BPSG (Si₂₈B₆P₄O₇₅ model, Si:B:P = 14:3:2), reaction P-O + HBr → P-Br + H-O of one molecule with one P-O bond, at one typical 1.58 Å bond of the attacked PO4 unit, leaving O attached to 1 B and 1 P, its other bond at 140° to this one by transition-state theory on r²SCAN+rVV10 (remark: not checked against measurements; the glass is a bond-switching model; the highest of 2 saddles; no tunnelling or back reaction) → log10 of the prefactor in s⁻¹ (including the zero-point term, 25 °C) 12.4, log10 of the prefactor in s⁻¹ (including the zero-point term, 400 °C) 12.6, log10 of the prefactor in s⁻¹ (including the zero-point term, 900 °C) 12.6
a-SiO₂ (normal density, bond-switching model), reaction Si-O + H2 → Si-H + H-O of one molecule with one Si-O bond, for one 1.64 Å Si–O bond chosen for its low-energy transition state, attacked Si coordinated by 4 O, leaving O by 2 Si, Si–O–Si angle 129° by transition-state theory on r²SCAN+rVV10 (remark: not checked against measurements; the glass is a bond-switching model; no tunnelling or back reaction) → log10 of the prefactor in s⁻¹ (including the zero-point term, 25 °C) 11.2, log10 of the rate constant in s⁻¹ (once the molecule is beside the bond, 400 °C) -4.7, log10 of the rate per bond in s⁻¹ (in equilibrium with the gas at 1 bar, 400 °C) -8.8, log10 of the prefactor in s⁻¹ (including the zero-point term, 400 °C) 11.1, log10 of the rate constant in s⁻¹ (once the molecule is beside the bond, 900 °C) 1.9, log10 of the rate per bond in s⁻¹ (in equilibrium with the gas at 1 bar, 900 °C) -2.2